Simulation summary

crystal; space group; theory; remark; result
Pnma Ca3AsN(110) on R-3m GaGeTe(0001); -; r2SCAN+rVV10 with HSE06 band edges; -; "band offset VBM(Ca3AsN) − VBM(GaGeTe) 0.258 eV; band offset CBM(Ca3AsN) − CBM(GaGeTe) 1.08 eV"
tetragonal dimolybdenum nitride (101) deposited on tetragonal CdZnTe2(100) [zincblende (110)]; -; r2SCAN+rVV10; -; "shortest interatomic distance across the interface 2.61 Å; interface dipole barrier -0.641 eV"
Cd2ZnS3 (cadmium zinc sulfide); Imm2; hybrid DFT (HSE06); -; "computed min. direct gap 2.37 eV; computed band gap including spin-orbit coupling 2.35 eV"
cubic zirconia(110) on cubic beryllium telluride (110); -; r2SCAN+rVV10 with HSE06 band edges; -; "band offset VBM(ZrO2) − VBM(BeTe) -2.82 eV; band offset CBM(ZrO2) − CBM(BeTe) -0.206 eV"
tetragonal copper aluminum disulfide (101) on hafnium oxide (011) [Pbca]; -; r2SCAN+rVV10 with HSE06 band edges; -; "band offset VBM(CuAlS2) − VBM(HfO2) 3.31 eV; band offset CBM(CuAlS2) − CBM(HfO2) 0.440 eV"
P212121 Ag2SiO3(001) on I-4 BAsO4(100); -; r2SCAN+rVV10 with HSE06 band edges; -; "band offset VBM(Ag2SiO3) − VBM(BAsO4) 3.31 eV; band offset CBM(Ag2SiO3) − CBM(BAsO4) -1.41 eV"
monoclinic SrGa4O7(100) on monoclinic strontium dialuminate (100); -; r2SCAN+rVV10 with HSE06 band edges; -; "band offset VBM(SrGa4O7) − VBM(SrAl4O7) -0.0437 eV; band offset CBM(SrGa4O7) − CBM(SrAl4O7) -1.26 eV"
In0.3125Ga0.6875As/InAs0.625P0.375 on InP(110); -; HSE06 + SOC; -; "band offset CBM(InAs0.625P0.375) − CBM(In0.3125Ga0.6875As) 0.120 eV; band offset VBM(In0.3125Ga0.6875As) − VBM(InAs0.625P0.375) 0.0691 eV; computed Eg(In0.3125Ga0.6875As) 0.537 eV; computed Eg(InAs0.625P0.375) 0.726 eV"
orthorhombic Sr2Sn(001) deposited on titanium dioxide (100) [P42/mnm]; -; r2SCAN+rVV10; -; "interface separation energy 1.21 J/m²; shortest interatomic distance across the interface 2.21 Å; interface dipole barrier -2.54 eV"
hexagonal magnesium(0001) deposited on hexagonal neodymium(0001); -; r2SCAN+rVV10; -; "interface separation energy 1.68 J/m²; shortest interatomic distance across the interface 3.24 Å; work function of Mg minus that of Nd 0.518 eV"
Ga2Te5 bilayer; -; r2SCAN+rVV10; this method failed a lab check: work of separation; separation work 0.282 J/m²
cubic cesium bromide (100) deposited on cubic indium phosphide (100), lattice match 2; -; r2SCAN+rVV10; -; shortest interatomic distance across the interface 2.84 Å
monolayer zirconium nitride iodide stacked on monolayer tin monosulfide; -; r2SCAN+rVV10 with HSE06 band edges; -; band offset CBM(ZrNI) − CBM(SnS) -1.30 eV
orthorhombic SrN6(011) deposited on tetragonal copper indium diselenide (110); -; r2SCAN+rVV10; -; "interface separation energy 0.504 J/m²; shortest interatomic distance across the interface 2.08 Å; interface dipole barrier -0.398 eV"
cubic aluminum phosphide (110) on orthorhombic LaAsTe(001); -; r2SCAN+rVV10 with HSE06 band edges; -; "band offset VBM(AlP) − VBM(LaAsTe) -1.32 eV; band offset CBM(AlP) − CBM(LaAsTe) 0.492 eV"
hexagonal manganese arsenide (10-11) deposited on orthorhombic ditungsten carbide (010); -; r2SCAN+rVV10; -; "interface separation energy 3.75 J/m²; shortest interatomic distance across the interface 1.99 Å; work function of MnAs minus that of W2C -1.23 eV"
CdBr2 on antimonene; -; r2SCAN+rVV10; -; "binding energy per unit area 9.63 meV/Å²; interfacial distance 3.76 Å; interfacial dipole step ΔV -0.0403 eV"
Ga0.5In0.5As/InP0.75As0.25 heterojunction (substrate: InP(001)); -; HSE06 + SOC; -; "band offset CBM(InAs0.25P0.75) − CBM(In0.5Ga0.5As) 0.177 eV; band offset VBM(In0.5Ga0.5As) − VBM(InAs0.25P0.75) 0.265 eV; computed Eg(In0.5Ga0.5As) 0.652 eV; computed Eg(InAs0.25P0.75) 1.09 eV"
Pm-3m ZrRh3(100) on I41/amd BaCu2O2(001), fit 2; -; r2SCAN+rVV10 with HSE06 band edges; this method failed a lab check: a barrier's change between two metals on one substrate; "electron barrier height 0.301 eV; hole barrier height 2.28 eV"
monolayer phosphorene on HfN(100); -; r2SCAN+rVV10; -; "ideal work of separation (unrelaxed) 1.75 J/m²; vertical separation dz at the interface 2.84 Å; contact work function 2.28 eV; change in E_vac after adding the 2D layer 1.99 eV"
Fm-3m Pb(100) on F-43m ZnS(110), fit 2; -; r2SCAN+rVV10; -; "shortest interatomic distance across the interface 2.88 Å; interface dipole barrier -0.887 eV"
cubic magnesium phosphide (110) on cubic zinc selenide (110); -; r2SCAN+rVV10 with HSE06 band edges; -; "band offset VBM(Mg3P2) − VBM(ZnSe) 0.0490 eV; band offset CBM(Mg3P2) − CBM(ZnSe) -0.0614 eV"
D022 niobium trialuminide; -; DFT (r2SCAN); -; formation energy from the elements -0.48 eV atom⁻¹
Zn2SnS4 (zinc tin sulfide); I-4; DFT (r2SCAN); -; total magnetic moment per atom 0.00 μ_B/atom